Crystal & Symmetry & System & Theory & Mean distance to the nearest neighbour [Å] & Distance between the film's outermost nuclei [Å] & Shortest distance between two atoms [Å] \\
\hline
LiAlS2 & R3m & (11-20) surface, 9.5 Å film & PBE & 2.235 & 8.514 & 2.114 \\